## reaction Ti(NH2)CpCl3* → TiCp(NH)Cl3* + H* on N/Ti-terminated TiN(100)
harmonic transition-state theory on r²SCAN+rVV10//rev-vdW-DF2 results
remark: the same calculation in rev-vdW-DF2 missed its lab check on barriers
log10 of the forward rate constant in s⁻¹ at 200 °C: -2.5
log10 of the forward rate constant in s⁻¹ at 300 °C: 0.1
log10 of the forward rate constant in s⁻¹ at 400 °C: 2.0
log10 kb (s⁻¹ per site, unit coverages) at 300 °C: 5.5

## CH3NC* + O* → CH2NC* + OH* on W(110)
harmonic transition-state theory on rev-vdW-DF2 results
remark: this method missed its lab check on barriers
log10 of the site-normalized forward rate constant in s⁻¹ at unit coverages, 200 °C: -5.6
log10 of the site-normalized forward rate constant in s⁻¹ at unit coverages, 300 °C: -2.4
log10 of the site-normalized forward rate constant in s⁻¹ at unit coverages, 400 °C: -0.2
log10 kb (s⁻¹ per site, unit coverages) at 300 °C: 9.2

## the reaction SiCl2F* → SiCl2* + F* on Si-terminated hexagonal MoSi2(10-11)
harmonic transition-state theory on RPBE//rev-vdW-DF2 results
log10 of the forward rate constant in s⁻¹ at 200 °C: 11.5
log10 of the forward rate constant in s⁻¹ at 300 °C: 11.7
log10 of the forward rate constant in s⁻¹ at 400 °C: 11.8
log10 kb (s⁻¹ per site, unit coverages) at 300 °C: 9.4

## elementary step HCN* + * → CN* + H* on Rh(211)
harmonic transition-state theory on rev-vdW-DF2 results
remark: this method missed its lab check on barriers
log10 of the forward rate constant in s⁻¹ at 200 °C: 10.7
log10 of the forward rate constant in s⁻¹ at 300 °C: 11.2
log10 of the forward rate constant in s⁻¹ at 400 °C: 11.5
log10 kb (s⁻¹ per site, unit coverages) at 300 °C: 6.7
log10 of the probability of reaction per surface impingement from the gas at 300 °C: 0.0

## elementary step CH3CHI* + * → CH2CHI* + H* on Ru(0001)
harmonic transition-state theory on RPBE//rev-vdW-DF2 results
remark: a reactant or product has no intact minimum; further bonds break past the saddle
log10 of the forward rate constant in s⁻¹ at 200 °C: 13.0
log10 of the forward rate constant in s⁻¹ at 300 °C: 13.1
log10 of the forward rate constant in s⁻¹ at 400 °C: 13.1

## surface reaction AlBrCl_ads → AlCl_ads + Br_ads on Al3Sc(111), Al/Sc termination
harmonic transition-state theory on rev-vdW-DF2 results
remark: this method missed its lab check on barriers
log10 of the forward rate constant in s⁻¹ at 200 °C: 11.3
log10 of the forward rate constant in s⁻¹ at 300 °C: 11.5
log10 of the forward rate constant in s⁻¹ at 400 °C: 11.7
log10 kb (s⁻¹ per site, unit coverages) at 300 °C: 10.1

## dissociation of adsorbed HCOOH into adsorbed HCOO and H on Cl-precovered Mo(110) (8.9 Cl atoms per nm²), lateral cell area: 1.12 nm²
harmonic transition-state theory on RPBE//rev-vdW-DF2 results
remark: the layer rearranges into a higher form than its reference, and a lower one may exist
log10 of the forward rate constant in s⁻¹ at 200 °C: -2.4
log10 of the forward rate constant in s⁻¹ at 300 °C: -0.1
log10 of the forward rate constant in s⁻¹ at 400 °C: 1.5
log10 kb (s⁻¹ per site, unit coverages) at 300 °C: 8.7

## the reaction TiCpCl* → Ti(Cp)* + Cl* on Si-terminated C49-TiSi2(021) (axes a < c < b)
harmonic transition-state theory on rev-vdW-DF2 results
remark: this method missed its lab check on barriers; the surface itself rearranges; the saddle has no imaginary mode on a rigid slab; the barrier may be far too high, as the path may not begin at the reactant's lowest pose
log10 of the forward rate constant in s⁻¹ at 200 °C: 6.6
log10 of the forward rate constant in s⁻¹ at 300 °C: 7.7
log10 of the forward rate constant in s⁻¹ at 400 °C: 8.5